First-principles data

compound & space group & system & functional & result \\
\hline
trigonal PoBiBr & P3m1 & - & r2SCAN+D3(BJ) & electron band mass 0.14 m_0 \\
orthorhombic CaSrSiO4 & Cmcm & - & DD-r2SCANH & calculated smallest valence-to-conduction band gap at the same k-point 7.170 eV \\
trigonal Ba3SSe2 & P-3m1 & biaxially strained by +2% in the (11-20) plane, cell otherwise fixed & r2SCAN meta-GGA & calculated energy band gap 2.4 eV \\
tetragonal Ru2NbTi3 & P4/mmm & - & PET-OMat-S (machine-learned potential) & C44 74.78 GPa; Poisson's ratio (Hill) 0.313; speed of sound (longitudinal, polycrystalline) 5.924 km/s; shear sound speed (polycrystalline) 3.091 km/s; elastic Debye temperature θD 411.9 K \\
cubic AsSb & Fm-3m & - & RPA@r2SCAN & ΔE (vs. C2/m phase) 83.85 meV per atom \\
Ga3SbAs2 & I-4m2 & - & DFT (PBEsol) & min. optical phonon freq. at Γ (imag. as negative) 53.19 cm⁻¹ \\
tetragonal RuScSr2O6 & P4/mmm & - & SevenNet-0 (machine-learned potential) & C44 51.21 GPa; Poisson's ratio (Hill) 0.297; speed of sound (longitudinal, polycrystalline) 6.336 km/s; shear sound speed (polycrystalline) 3.405 km/s; elastic Debye temperature θD 479.2 K \\
Ni3Si & Pm-3m & - & DFT-LDA & volume 10 Å³/atom \\